First-principles data

Formula; Space group; System; Theory; Remark; Work function φ [eV]
NbMoS2Se2; -; sheet; DFT (PBE); doubtful; 5.68
PtNi2; Immm; (100) surface, 6.7 Å film; vdW-DF-C09; -; 4.46
MoSTe; -; Sb substituting for Te in a sheet, 8.33% Sb; DFT (PBE); doubtful; 5.73
ordered Zr0.5Ti0.5Si(1 0 0); Pmn21; 7.5 Å film; DFT (PBEsol); -; 3.79